Calculated properties

Q: What does r2SCAN meta-GGA give for Mo-for-Ir substitution at the Σ5 (310)[001] symmetric tilt grain boundary in IrAl of CsCl type (most stable solute configuration, Γ = 1/0.85 atoms/nm²)?
A: The r_min(Mo–Al) measured from the solute is 2.68 Å, the r_min(Mo–Ir) measured from the solute is 2.95 Å, the local magnetic moment of the Mo solute from Hirshfeld analysis is 0.50 μB and the atomic volume of the Mo solute (Voronoi) is 16.0 Å3.